First-principles data

KAgC₂N₂ in R3̄m, no. 166, uniaxially strained by -3% along [11̄00], zero transverse strain by TASK (remark: doubtful) → electron band mass 0.97 m0
ZnAl₂Se₄ in R3̄m, no. 166, (0001) biaxial strain, ε = +1% by rev-vdW-DF2 → electron band mass 0.14 m0
Cs4K2SbP in P-6m2 by r²SCAN → electron band mass 0.20 m0
Na₂ScBiSe₂S₂ in P2/m, no. 10 by HSE06 → electron band mass 0.40 m0
C12H6N2O2S2 in P21/c, at 6 GPa by r2SCAN+D3(BJ) (remark: doubtful) → electron band mass 1.39 m0
SrHOCl in P6₃mc, no. 186 by mBJ → electron band mass 0.51 m0
CdWN₂ in P6₃/mmc, no. 194, using the ZnWN₂ cell parameters by TASK (remark: doubtful) → electron band mass 0.36 m0
ordered AlTe₀.₅Se₀.₅ in P6̄m2, no. 187 by PBEsol+D3 → electron band mass 0.52 m0
Cl in Cmce, +2.25% uniaxial strain along [100], other dimensions held by LDA → electron band mass 1.95 m0
HfSi₃S₈ in C2/m, no. 12 by r²SCAN → electron band mass 0.40 m0
C₁₀H₈N₂S₂ in P2₁/c, no. 14, at 1 gigapascals by HSE06+D3 → electron band mass 1.39 m0
Pb₂Ca₂Sb₂Se in I4/mmm, no. 139 by HSE06 → electron band mass 0.36 m0
NaScPb₂O₆ in R3, no. 146 by HSE06 → electron band mass 0.37 m0
C20H17N3O3 in P1, at 0.5 GPa by mTASK (remark: doubtful) → electron band mass 7.57 m0
BeTiIrAl in F4̄3m, no. 216 by N12 → electron band mass 1.32 m0
BaMgAsH in P4/nmm by PBEsol+D3 (remark: doubtful) → electron band mass 0.55 m0
RbAgF₆ in R3̄m, no. 166 by r²SCAN (remark: doubtful) → electron band mass 2.99 m0
CI3F3Si in C2/m by HSE06+D3 → electron band mass 1.10 m0
α-GeSe in Pnma, -1.5% uniaxial strain along [010] by LDA (remark: doubtful) → electron band mass 0.24 m0
Cs₄Ag₂PAs in Amm2, no. 38, (100) biaxial strain, ε = +0.8% by r²SCAN (remark: doubtful) → electron band mass 0.40 m0
C₁₀H₂₄P₂O₄ in C2/m, no. 12 by rVV10 → electron band mass 1.98 m0
chalcopyrite CuAlSe₂, (100) biaxial strain, ε = +1.5% by optB86b-vdW+U → electron band mass 0.13 m0
LiLuNiSn in F-43m by PBEsol → electron band mass 0.73 m0
C₁₀H₈N₆ in P2₁/c, no. 14, [100]–[010] shear strain: +2.25% by r2SCAN+D3(BJ) → electron band mass 4.59 m0